compound & case & functional & remark & result \\
\hline
the aqueous cleavage of the Si-O bond of SiF3-OGa(OH)2(H2O) (a cluster model of a silicate of Ga) by acid hydrolysis with H3O⁺ & 3 further explicit waters, etchant at 1 mol/L, associative path & PBE0-D3(BJ)/SMD//B3LYP-D4 & this method missed its lab check; the change with temperature is unreliable; the metal has fewer neighbors than in many solids, so may react far more easily than its film; the metal may hold too few waters; forms with a further bridge, which can be much lower, were left out & per-bond log10 TST rate (rate in s⁻¹) for 1 M etchant at T = 80 °C 6.5; per-bond log10 TST rate (rate in s⁻¹) for 1 M etchant at T = 160 °C 5.9 \\
Si-O bond breaking by HF in the water-solvated Si(CH3)(OH)2-OSiH3 cluster model of a low-permittivity organosilicate & 1 M etchant, 6 more waters treated explicitly, associative channel & ωB97M-V/C-PCM//B3LYP-D4 & this method missed its lab check; the change with temperature is unreliable & per-bond log10 TST rate (rate in s⁻¹) for 1 M etchant at T = 80 °C 1.1 \\
reaction in water in which H2O2 oxidizes the Si–C bond of Si(OSiH3)(OH)2-CH3 (a molecular model of an organosilicate low-k material) & stepwise oxidation mechanism, 3 additional explicit waters, etchant concentration 1 mol/L & PBE0-D3(BJ)/SMD//B3LYP-D4 & this method missed its lab check; the change with temperature is unreliable & per-bond log10 TST rate (rate in s⁻¹) for 1 M etchant at T = 80 °C -11.7 \\
hydrolytic cleavage of the indium–arsenic bond of the InAs model compound InCl2(H2O)-AsH2 by H3O⁺ in aqueous acid & 3 additional explicit water molecules, 1 M etchant, hydrolysis & ωB97M-V/C-PCM//B3LYP-D4 & this method missed its lab check; the change with temperature is unreliable; the metal has fewer neighbors than in many solids, so may react far more easily than its film; the metal may hold too few waters; ωB97M-V's barriers on metals are below measured ones & per-bond log10 TST rate (rate in s⁻¹) for 1 M etchant at T = 80 °C -0.3; per-bond log10 TST rate (rate in s⁻¹) for 1 M etchant at T = 160 °C 0.3 \\
aqueous cleavage of the Si-O bond of SiF2-O in the ring SiF2O(SiH2O) (a cluster model of strained SiO2) by F⁻ & 1 M etchant, 3 more waters treated explicitly, associative channel & ωB97M-V/C-PCM//B3LYP-D4 & this method missed its lab check; the change with temperature is unreliable; rough, as its top isn't a saddle & per-bond log10 TST rate (rate in s⁻¹) for 1 M etchant at T = 80 °C 5.8 \\
aqueous-phase rupture of the Nb–N linkage in NbO(OH)2-NHNbO(OH)2, a molecular model of surface-oxidised niobium nitride, by HF together with H3O⁺ & with 3 extra waters treated explicitly, 1 mol L⁻¹ preassembled etchant, metal first coordinates the incoming group & PBE0-D3(BJ)/SMD//B3LYP-D4 & this method missed its lab check; the change with temperature is unreliable; the metal has fewer neighbors than in many solids, so may react far more easily than its film; the metal may hold too few waters; ωB97M-V's barriers on metals are below measured ones; forms with a further bridge, which can be much lower, were left out & log10 of the Eyring rate constant per bond (s⁻¹) at 80 °C and 1 M preassociated etchant 8.6 \\
Si–O bond cleavage in Si(OH)2F-OSi(OH)3 (a cluster model of SiO2) by H3PO4 together with H3O⁺ in aqueous solution & extra explicit H2O: 3, etchant: 1 mol/L, preassociated, mechanism: associative & r2SCAN-D4/SMD//B3LYP-D4 & this method missed its lab check & log10 of the Eyring rate constant per bond (s⁻¹) at 25 °C and 1 M preassociated etchant 3.1 \\
aqueous cleavage of the Si-O bond of SiH2(SiH3)-OH (a cluster model of silicon) by F⁻ & 1 M etchant, 3 more waters treated explicitly, associative channel & DLPNO-CCSD(T)/CBS//B3LYP-D4 plus ωB97M-V/SMD solvation & this method missed its lab check; rough, as its top isn't a saddle & per-bond log10 TST rate (rate in s⁻¹) for 1 M etchant at T = 25 °C -2.9 \\
Si nitride Si-N bond cleavage by HF2⁻ (Si(NH2)3-NH2 cluster, aqueous phase) & 1 M etchant, 4 more waters treated explicitly, associative channel & LC-ωPBE-D3(BJ)/SMD//B3LYP-D4 & this method missed its lab check; the change with temperature is unreliable; ωB97M-V's Si-N barriers are far below those from measured etch rates & per-bond log10 TST rate (rate in s⁻¹) for 1 M etchant at T = 80 °C 6.9 \\
Si-O bond breaking by F⁻(aq) in SiO2 modeled as a Si(OSiH3)(OH)2-OSiH3 cluster & microsolvated with 1 extra H2O, 1 mol·L⁻¹ etchant, associative (via adduct) & PBE0-D3(BJ)/SMD//B3LYP-D4 & this method missed its lab check; the change with temperature is unreliable; with so few waters the barrier may be far off & per-bond log10 TST rate (rate in s⁻¹) for 1 M etchant at T = 80 °C 4.8 \\
aqueous cleavage of the Ti-N bond of Ti(OH)3-NHTi(OH)3 (a cluster model of the oxidised surface of a nitride of Ti) by acetic acid & 1 M etchant, 3 more waters treated explicitly, bond from the metal to the incoming group forms first & r2SCAN-D4/SMD//B3LYP-D4 & this method missed its lab check; the change with temperature is unreliable; the metal has fewer neighbors than in many solids, so may react far more easily than its film; the metal may hold too few waters; ωB97M-V's barriers on metals are below measured ones; forms with a further bridge, which can be much lower, were left out & per-bond log10 TST rate (rate in s⁻¹) for 1 M etchant at T = 80 °C 9.8 \\
Si-O bond-breaking step in wet etching of SiO2 (modeled by the SiF3-OSi(OH)3 cluster) by liquid water & associative pathway in pure water, 4 extra explicit H2O & PBE0-D3(BJ)/SMD//B3LYP-D4 & this method missed its lab check; the change with temperature is unreliable & log10(k_Eyring/s⁻¹) per bond at 80 °C in pure water 5.6; log10(k_Eyring/s⁻¹) per bond at 160 °C in pure water 5.1 \\
Sn–O bond cleavage in Sn(OH)2F-OSn(OH)3 (a cluster model of SnO2) by HF2⁻ in aqueous solution & 1 M etchant, 3 more waters treated explicitly, bond from the metal to the incoming group forms first & ωB97M-V/C-PCM//B3LYP-D4 & this method missed its lab check; the change with temperature is unreliable; the metal has fewer neighbors than in many solids, so may react far more easily than its film; the metal may hold too few waters; ωB97M-V's barriers on metals are below measured ones; forms with a further bridge, which can be much lower, were left out & per-bond log10 TST rate (rate in s⁻¹) for 1 M etchant at T = 80 °C 1.5 \\
the aqueous oxidation of the Si-Si bond of SiH(SiH3)2-SiH3 (a cluster model of silicon) by H2O2 with H3O⁺ & 3 further explicit waters, etchant at 1 mol/L, its parts already together, one-step oxidation & PBE0-D3(BJ)/SMD//B3LYP-D4 & this method missed its lab check & log10 of the Eyring rate constant per bond (s⁻¹) at 25 °C and 1 M preassociated etchant -9.5 \\
aqueous cleavage of the Si-Si bond of SiH2-SiH2 in the ring SiH2(SiH2)4 (a cluster model of amorphous silicon) by water & direct mechanism in pure water, no adduct, 3 extra explicit H2O & DLPNO-CCSD(T)/CBS//B3LYP-D4 plus ωB97M-V/SMD solvation & this method missed its lab check; the change with temperature is unreliable & log10(k_Eyring/s⁻¹) per bond at 80 °C in pure water -8.6; log10(k_Eyring/s⁻¹) per bond at 160 °C in pure water -6.3 \\
Si–Si bond-breaking reaction of NH4⁺/F⁻ with SiF3-SiH3, a cluster model for silicon, in water & extra explicit H2O: 3, etchant: 1 mol/L, preassociated, mechanism: associative & LC-ωPBE-D3(BJ)/SMD//B3LYP-D4 & this method missed its lab check; the change with temperature is unreliable & log10 of the Eyring rate constant per bond (s⁻¹) at 80 °C and 1 M preassociated etchant -2.0 \\